DFT results

Q: What does transition-state theory on ωB97M-V//r2SCAN+rVV10 give for the reaction N-H* + Hf(MeCp)2Me(OMe) → N-Hf(MeCp)2(OMe)* + CH4 (Hf(MeCp)2Me(OMe) = methoxo(methyl)bis(methylcyclopentadienyl)hafnium) at a full inhibitor layer of acetic acid (bound by AcOH + NH2* → C2H3O2* + NH3; 4.3 per nm²), less one molecule per cell, on amorphous Si3N4 with 4.3 NH2 and 4.3 NH per nm² (1.16 nm² cell, gas at 10 Pa) (remark: not checked against measurements; a spectator ligand has slipped on or left its metal; its edge-sharing tetrahedra may be unusually reactive; one patch of a glass that a learned potential made; the slab has a lower form; with estimated vibrations)?
A: The common logarithm of the net per-site reaction rate in s⁻¹ at 150 °C, competition from other reactions ignored is -17.2, the common logarithm of the net per-site reaction rate in s⁻¹ at 250 °C, competition from other reactions ignored is -14.8 and the common logarithm of the net per-site reaction rate in s⁻¹ at 350 °C, competition from other reactions ignored is -13.2.

Task: estimate the transition-state theory on HSE06-D3(BJ)//r2SCAN+rVV10 result for the reaction O-H* + MoOCl4 → O-MoOCl3* + HCl at a full inhibitor layer of (dimethylamino)trimethylsilane (bound by SiMe3(NMe2) + H* → SiC3H9* + C2H7N; 2.8 per nm²), less one molecule per cell, on non-crystalline SiO2 with 4.1 surface OH groups per square nanometer (supercell area 1.45 nm², p_gas = 10 Pa) (remark: not checked against measurements; one patch of a glass that a learned potential made; the slab has a lower form; with estimated vibrations).
Answer: common logarithm of the net per-site reaction rate in s⁻¹ at 250 °C, competition from other reactions ignored -3.0, common logarithm of the net per-site reaction rate in s⁻¹ at 400 °C, competition from other reactions ignored -2.4 and common logarithm of the net per-site reaction rate in s⁻¹ at 550 °C, competition from other reactions ignored -2.0

Task: estimate the transition-state theory on r2SCAN+rVV10 result for the reaction Ru(dmbd)(CO)3 → Ru(dmbd)(CO)3* (between the inhibitors; Ru(dmbd)(CO)3 = tricarbonyl(2,3-dimethylbutadiene)ruthenium) at a full inhibitor layer of butanal (bound by butanal → C4H7O* + ½ H2; 3.8 per nm²), less one molecule per cell, on bare Ru(0001) surface (supercell area 1.57 nm², p_gas = 10 Pa) (remark: not checked against measurements; from a constrained structure, not a true saddle; the inhibitors move aside, over an unknown barrier; the top may be a constrained point on the way into the layer; with estimated vibrations).
Answer: common logarithm of the net per-site reaction rate in s⁻¹ at 150 °C, competition from other reactions ignored -4.3, common logarithm of the net per-site reaction rate in s⁻¹ at 250 °C, competition from other reactions ignored -3.9 and common logarithm of the net per-site reaction rate in s⁻¹ at 350 °C, competition from other reactions ignored -3.7

Task: estimate the transition-state theory on r2SCAN+rVV10 result for the reaction Si(nBu)(OH)3 → Si(nBu)(OH)2* + OH* (Si(nBu)(OH)3 = butyltrihydroxysilane) on bare W(110) surface (supercell area 1.13 nm², p_gas = 10 Pa) (remark: this method missed its lab check on sticking probabilities; the adsorbed molecule has a nearly broken bond; the product can fall back, so it assumes a further step that takes 1 s).
Answer: common logarithm of the net per-site reaction rate in s⁻¹ at 150 °C, competition from other reactions ignored 4.3, common logarithm of the net per-site reaction rate in s⁻¹ at 250 °C, competition from other reactions ignored 4.3, common logarithm of the net per-site reaction rate in s⁻¹ at 350 °C, competition from other reactions ignored 4.2 and common logarithm of the net per-site reaction rate in s⁻¹ at 450 °C, competition from other reactions ignored 3.0

Task: estimate the transition-state theory on rev-vdW-DF2//r2SCAN+rVV10 result for the reaction O-[C6H11]* + Hf(NMe2)4 → O-Hf(NMe2)3* + [C6H11]NMe2 (Hf(NMe2)4 = tetrakis(dimethylamido)hafnium) at a full inhibitor layer of 3-hexyne (bound by hexyne + H* → C6H11*; 2.5 per nm²), less one molecule per cell, on non-crystalline HfO2 with 6.7 surface OH groups per square nanometer (supercell area 1.19 nm², p_gas = 10 Pa) (remark: not checked against measurements; an unconfirmed saddle; one patch of a glass that a learned potential made; the separated products may be too high; with estimated vibrations).
Answer: common logarithm of the net per-site reaction rate in s⁻¹ at 150 °C, competition from other reactions ignored -12.2, common logarithm of the net per-site reaction rate in s⁻¹ at 250 °C, competition from other reactions ignored -11.2 and common logarithm of the net per-site reaction rate in s⁻¹ at 350 °C, competition from other reactions ignored -10.6

Q: What does transition-state theory on rev-vdW-DF2//r2SCAN+rVV10 give for the reaction O-[C3H9Si]* + MoOCl4 → O-MoCl4(O[C3H9Si])* at a full inhibitor layer of (dimethylamino)trimethylsilane (bound by SiMe3(NMe2) + H* → SiC3H9* + C2H7N; 2.7 per nm²) on amorphous Al2O3 with 7.2 OH per nm² (1.11 nm² cell, gas at 10 Pa) (remark: not checked against measurements; an unconfirmed saddle; one patch of a glass that a learned potential made; the product can fall back, so it assumes a further step that takes 1 s; the slab has a lower form; with estimated vibrations)?
A: The common logarithm of the net per-site reaction rate in s⁻¹ at 250 °C, competition from other reactions ignored is -11.5, the common logarithm of the net per-site reaction rate in s⁻¹ at 400 °C, competition from other reactions ignored is -9.2 and the common logarithm of the net per-site reaction rate in s⁻¹ at 550 °C, competition from other reactions ignored is -9.3.